The reaction Ge-O + HCl → Ge-Cl + H-O of one molecule with one Ge-O bond in amorphous GeO2 (at one 1.74 Å bond picked for a low product, with the attacked Ge bonded to 4 O, and the leaving O to 2 Ge at an angle of 136° to the bond, at the transition state) was studied in r2SCAN+rVV10 (remark: a learned potential made the glass; the attacked bond doesn't fully break), where its Bader charge of the attacked Ge equals 2.46 e, its Bader charge of the leaving O equals -1.23 e, its Bader charge of the molecule's Cl equals -0.55 e and its Bader charge of the transferred H equals 0.54 e.

The reaction Ge-Ge + H2 → Ge-H + H-Ge of one molecule with one Ge-Ge bond in GeSe with an amorphous structure (at one 2.65 Å bond picked for a low transition state, with the attacked Ge bonded to 2 Se and 2 Ge, and the leaving Ge to 2 Se and 2 Ge at angles of 92°, 114° and 116° to the bond, in the product) was studied in r2SCAN+rVV10 (remark: a learned potential made the glass), where its Bader charge of the attacked Ge equals 0.81 e, its Bader charge of the leaving Ge equals 0.68 e, its Bader charge of the molecule's attacking H equals -0.26 e and its Bader charge of the transferred H equals -0.33 e.